Calculated properties

HSE06//r²SCAN+rVV10 gives tetragonal SrTiO3(001) with TiO2 termination, initially bare, after uptake of 9.9 HF/nm² (cell area 1.21 nm²) (remark: a rebuilt layer, which a real surface needn't reach) a vacuum-level shift ΔE_vac from the unmodified surface, with the slab-interior potential as reference of 1.03 eV.

HSE06//r²SCAN+rVV10 gives a rutile-type TiO2(110) slab with 3.5 HBr per nm² adsorbed on its originally bare surface (cell area 1.15 nm²) (remark: a rebuilt layer, which a real surface needn't reach; sensitive to the slab's thickness) a vacuum-level shift ΔE_vac from the unmodified surface, with the slab-interior potential as reference of 0.55 eV.

r²SCAN+rVV10 predicts that the (0001) surface of GaN, three quarters of its topmost gallium atoms capped by OH and the remainder by H2O, following adsorption of 1.9 HCl per square nanometer (cell area 1.05 nm²) (remark: a rebuilt layer, which a real surface needn't reach; the polar slab has an unscreened field; the starting surface has a lower form) has a vacuum-level shift ΔE_vac from the unmodified surface, with the slab-interior potential as reference of 0.43 eV.

HSE06//r²SCAN+rVV10 predicts that the clean (2×2) adatom-reconstructed Si(111) surface, with rest atoms, after uptake of 11.7 F atoms/nm² (cell area 1.53 nm²) (remark: a rebuilt layer, which a real surface needn't reach; r2SCAN+rVV10 missed its lab check on level shifts) has a vacuum-level shift ΔE_vac from the unmodified surface, with the slab-interior potential as reference of 1.82 eV.